HSE06 predicts that the point defect Co(Zr) in monoclinic ZrO₂ [P2₁/c, no. 14] (charge -1, spin 2, about C1 symmetry, nucleus: Zr with 7 O at 2.05 to 2.29 Å, 3.82 Å from the atom with the most spin) (remark: hardly checked against measurements for such a metal; the isotropic part is numerically unsure by about 3 MHz; the isotropic part lacks core polarization) has an isotropic ⁹¹Zr hyperfine coupling a of -5.32 MHz.

DD-PBE0 on HSE06 geometries gives Al on Hf's site next to Ga on Hf's site in HfZrO4 [Pc] (polar orthorhombic phase, Hf and Zr in alternate (001) planes, charge -1, spin 1/2, about C1 symmetry, nucleus: Zr with 7 O at 2.05 to 2.34 Å, 3.5 Å from the atom with the most spin) (remark: this charge is never the stable one; the isotropic part is numerically unsure by about 3 MHz; the isotropic part lacks core polarization) an isotropic ⁹¹Zr hyperfine coupling a of 3.11 MHz.